Calculated properties

TiTaMoRu3 (P3m1) / GGA-PBEsol / resistivity times mean free path, ρλ (along c) 8.622 10⁻¹⁶ Ω m²
AgIn<sub>2</sub> intermetallic (P4/nmm) / GGA-PBEsol / resistivity times mean free path, ρλ (along c) 14.25 10⁻¹⁶ Ω m²
Li3Te2 (P4mm) / GGA-PBEsol / resistivity times mean free path, ρλ (along c) 686.3 10⁻¹⁶ Ω m²
scandium sulfide (Sc<sub>3</sub>S<sub>2</sub>) (R-3m), -1.2% uniaxial strain parallel to [0001] / GGA-PBEsol / resistivity times mean free path, ρλ (along c) 17.78 10⁻¹⁶ Ω m² / energy relative to the unstrained cell 0.971 meV/atom / uniaxial stress, positive in tension -1.340 GPa
Hf<sub>2</sub>SiAs<sub>3</sub> (P-4m2) / r²SCAN (remark: doubtful) / resistivity times mean free path, ρλ (along c) 72.10 10⁻¹⁶ Ω m²
niobium nickel germanide (NbNiGe) (P4/nmm), lattice fixed to that of ZrNiGe / GGA-PBEsol / resistivity times mean free path, ρλ (along c) 13.60 10⁻¹⁶ Ω m²
In<sub>2</sub>Mg intermetallic (I4/mcm) / GGA-PBEsol / resistivity times mean free path, ρλ (along c) 8.619 10⁻¹⁶ Ω m²
Ag<sub>2</sub>Cu intermetallic (P4/mmm) / GGA-PBEsol / resistivity times mean free path, ρλ (along c) 8.593 10⁻¹⁶ Ω m²
Pt<sub>5</sub>Pd intermetallic (P4/mmm) / GGA-PBEsol / resistivity times mean free path, ρλ (along c) 4.871 10⁻¹⁶ Ω m²
ordered Ta<sub>0.5</sub>Nb<sub>0.5</sub>Pd (P4/mmm) / r²SCAN / resistivity times mean free path, ρλ (along c) 7.162 10⁻¹⁶ Ω m²
PtCd intermetallic (P4/nmm) / GGA-PBEsol / resistivity times mean free path, ρλ (along c) 14.78 10⁻¹⁶ Ω m²
hafnium tantalum silicide (HfTaSi) (P4/nmm) / GGA-PBEsol / resistivity times mean free path, ρλ (along c) 30.12 10⁻¹⁶ Ω m²
NbO-type WN, ε<sub>biax</sub> = -1% in the (001) plane / r²SCAN / resistivity times mean free path, ρλ (along c) 11.73 10⁻¹⁶ Ω m² / energy relative to the unstrained cell 6.813 meV/atom / mean in-plane stress, positive in tension -9.806 GPa
Ga2NAs (P3m1), +1% biaxial strain in the (0001) plane, other dimensions held / r²SCAN / resistivity times mean free path, ρλ (along c) 110.5 10⁻¹⁶ Ω m² / energy relative to the unstrained cell 2.440 meV/atom / mean in-plane stress, positive in tension 2.252 GPa
Ba4SiP (P4/mmm) / r²SCAN / resistivity times mean free path, ρλ (along c) 40.12 10⁻¹⁶ Ω m²
Mg<sub>2</sub>Pd<sub>3</sub>Ga intermetallic (P-3m1) / r²SCAN / resistivity times mean free path, ρλ (along c) 9.531 10⁻¹⁶ Ω m²
WMoRu (P4/nmm), on the lattice of NbMoRu / r²SCAN / resistivity times mean free path, ρλ (along c) 34.60 10⁻¹⁶ Ω m²
RhSn2 (I4/mcm), on the lattice of CoSn2 / GGA-PBEsol / resistivity times mean free path, ρλ (along c) 18.83 10⁻¹⁶ Ω m²
ZnLa2N2 (I4/mmm), on the lattice of MgLa2N2 / GGA-PBEsol / resistivity times mean free path, ρλ (along c) 13.80 10⁻¹⁶ Ω m²
Sr<sub>2</sub>OsGa intermetallic (R3m) / r²SCAN / resistivity times mean free path, ρλ (along c) 20.50 10⁻¹⁶ Ω m²
La<sub>2</sub>Cu<sub>2</sub>GeAl (P-6m2), lattice fixed to that of La<sub>2</sub>Cu<sub>2</sub>GeSn / r²SCAN / resistivity times mean free path, ρλ (along c) 25.70 10⁻¹⁶ Ω m²
strontium ruthenium germanide (SrRuGe<sub>3</sub>) (I4mm) / r²SCAN / resistivity times mean free path, ρλ (along c) 18.06 10⁻¹⁶ Ω m²
Pt<sub>4</sub>SiP (R-3m) / r²SCAN / resistivity times mean free path, ρλ (along c) 8.267 10⁻¹⁶ Ω m²
Sr<sub>2</sub>CaAl<sub>3</sub> intermetallic (P4/mmm) / GGA-PBEsol / resistivity times mean free path, ρλ (along c) 17.41 10⁻¹⁶ Ω m²